First-principles data

| compound | symmetry | case | theory | remark | result | observed |
|---|---|---|---|---|---|---|
| Tl₂Cu₂GeTe₄ | Fmm2, No. 42 | (110) surface plane, thickness t = 12.4 Å | hybrid DFT (HSE06) | - | EA 4.15 eV | - |
| La₂NbO₅ | I4/m, No. 87 | neutral F interstitial defect, 32 atoms per supercell | hybrid DFT (HSE06) | doubtful | calculated widest gap in the density of states around EF 1.689 eV | - |
| Sc₂NiPtCu₂Sn₂ | P-4m2, No. 115 | - | DFT (r2SCAN) | doubtful: two programs disagree under PBEsol | k (589 nm) 3.332 | - |
| aluminum diboride | P6/mmm, No. 191 | - | DFT (r2SCAN) | - | unit cell dimension a 2.995 Å; c 3.264 Å | a = 3.003, c = 3.251 Å (hexagonal) |